First-principles data

At the PBE+D4 level, BN [F-43m] (+2% biaxial strain in the (001) plane, other dimensions held) shows an E_strained − E_unstrained of 13.41 meV/atom and a half-trace of the in-plane stress tensor (compression negative) of 18.04 GPa.
According to PBEsol, tetragonal InNaO [P4/mmm, no. 123] has a lattice constant a of 3.346 Å, a length of lattice vector c of 4.445 Å, a density of 5.131 g/cm3 and a mean nearest-neighbour (NN) spacing of 2.270 Å.
At the PET-OMat-S (machine-learned potential) level, Ti3V2C2N3 [R3m] shows a lowest q = 0 optical phonon frequency ν_opt (minus sign if imaginary) of 106.8 cm-1.
At the revPBE+D3(BJ) level, cubic KNaZn2F6 [Fm-3m, no. 225] (uniaxial strain ε = +3% along [001]) shows an electron band mass of 0.46 m_0.
According to r2SCAN, tetragonal PbCaSn2O6 [P4/mmm, no. 123] (remark: doubtful: it includes the strain energy of another functional's geometry) has a formation energy of -1.97 eV atom⁻¹.
According to PBEsol, SnGeO4 [P21/c] (+0.8% biaxial strain in the (001) plane) has an E_strained − E_unstrained of 1.660 meV/atom and a half-trace of the in-plane stress tensor (compression negative) of 3.381 GPa.
At the PBEsol level, rhombohedral LaBiRu2O6 [R32, no. 155] shows a V/N of 12.0 Å³ per atom.
At the PBE level, RuMoS5 [I4mm] shows a V/N of 31.2 Å³ per atom.